Simulation summary

rev-vdW-DF2 run on Sb3Se4 (space group C2/m, monoclinic), two-dimensional structure, number of layers: 2 finished: electron work function = 4.76 eV
r2SCAN+D3(BJ)-ATM+SOC run on TlCs2Sb (space group Imm2, orthorhombic), (100) facet, d_slab = 13.8 Å (remark: doubtful: it includes the strain energy of another functional's geometry) finished: γ_surf = 0.33 J/m2
WC run on Mo3W3Si2 (space group R32) finished: mean atomic volume = 14.7 Å³/atom
r2SCAN+D3(BJ)-ATM run on Zn2Mg2CsAs3 (space group Pmmm, orthorhombic), neutral point defect V_Mg, 32-atom simulation cell, with respect to the elemental phases finished: formation energy = 3.06 eV
HSE run on CdHgS2 (space group P3m1), (11-20) surface, 8.3 Å film finished: ionization potential (IP) = 6.40 eV
AK13 run on ZnAuCsTe2 (space group Cmme, orthorhombic) finished: relative permittivity ε_r (electronic contribution, averaged over directions) = 5.101, orientationally averaged refractive index in the long-wavelength limit = 2.259
r²SCAN run on PtScRa2O6 (space group Fm-3m, cubic), neutral point defect V_O, 40-atom host supercell finished: mean density of states in a window of roughly ±0.4 eV centred on E_F = 0.521 states/eV per atom
r²SCAN run on AuPtHf2 (space group P21/m, monoclinic) finished: mean atomic volume = 19.3 Å³/atom
WC run on Ni3Ge (space group I4/mmm, tetragonal), (100) facet, d_slab = 9.0 Å (remark: doubtful: it includes the strain energy of another functional's geometry) finished: γ_surf = 2.09 J/m2
HSE run on Cu7Au6 (space group R-3m, rhombohedral), (10-11) facet, d_slab = 8.4 Å (remark: doubtful: it includes the strain energy of another functional's geometry) finished: γ_surf = 1.03 J/m2
GGA-PBEsol run on MgGeN2 (space group P21/c, monoclinic) finished: Debye temperature (elastic) = 574.1 K
r2SCAN+rVV10 run on CoAgRb2Cl6 (space group Fm-3m, cubic), point defect S_Cl, sublattice concentration 1/24 (remark: doubtful: the run may have ended in a false, metastable or unconverged electronic or spin state) finished: theoretical energy gap between occupied and unoccupied states = 0.000 eV
HSE12 run on ZnCu2SiO4 (space group C2/m, monoclinic), (010) facet, d_slab = 5.6 Å finished: ionization potential (IP) = 6.24 eV
optB88-vdW run on CuAu2Pd2 (space group C2/m, monoclinic), (110) facet, d_slab = 14.1 Å finished: electron work function = 5.17 eV
r²SCAN run on ZnAgTi4 (space group P4/mmm, tetragonal), (110) facet, d_slab = 6.2 Å finished: mean density of states in a window of roughly ±0.2 eV centred on E_F = 1.451 states/eV per atom
HSE run on In2Rh3Ti (space group P4/mmm, tetragonal) finished: mean density of states in a window of roughly ±0.4 eV centred on E_F = 0.306 states/eV per atom
PET-MAD-S 1.6 (machine-learned potential) run on Pb3S2Se (space group C2/c) finished: E_f = -0.70 eV per atom
HSE run on Rh3Y7 (space group P63mc, hexagonal), point defect Lu_Y (site 1 of 3), sublattice concentration 1/28 finished: substitution energy = -0.10 eV
r2SCAN+D4 run on AlIn5P6 (space group C2, monoclinic), neutral point defect P_i, 36-atom simulation cell, with respect to the elemental phases finished: formation energy = 3.06 eV
HSE06+D3(BJ) run on USb2O6 (space group C2/m, monoclinic), two-dimensional structure, 1L finished: theoretical direct band gap = 3.790 eV, harmonic average of the effective mass of holes over crystal directions = 1.804 m_e
rev-vdW-DF2 run on SnSi6C (space group Cm, monoclinic), (010) facet, d_slab = 7.3 Å (remark: doubtful: it includes the strain energy of another functional's geometry) finished: γ_surf = 1.15 J/m2
HSE run on Ti2Co3Al3 (space group P4mm), Si substituting for Al (12-fold site), 1 in 12 finished: mean density of states in a window of roughly ±0.4 eV centred on E_F = 0.394 states/eV per atom
r²SCAN run on TaNb4Ti2C7 (space group R-3m), N substituting for C (next to 6 Ti), 4.76% N finished: mean density of states in a window of roughly ±0.4 eV centred on E_F = 0.315 states/eV per atom
DFT-LDA run on NiRh4Si2 (space group R-3m, rhombohedral), neutral point defect V_Rh (5-fold site), 28-atom host supercell finished: mean density of states in a window of roughly ±0.4 eV centred on E_F = 0.824 states/eV per atom